Computed values

We ran GGA-PBEsol on Rb4SeTe (space group P4/mmm) and found that its lowest optical phonon at the zone centre (negative if imaginary) is 47.98 cm⁻¹, its mean electronic relative permittivity is 3.478, its mean lattice thermal conductivity at 300 K is 1.301 W/(m K), its lattice thermal conductivity across the c axis at 300 K is 1.326 W/(m K), its lattice thermal conductivity along the c axis at 300 K is 1.249 W/(m K) and its mean lattice thermal conductivity at 300 K with a single isotope of each element is 1.306 W/(m K).
When VGeSb (space group I4mm) (on the lattice of VGeAs) is calculated with PET-OMAD-S (machine-learned potential), the lowest optical phonon at the zone centre (negative if imaginary) is 203.1 cm⁻¹.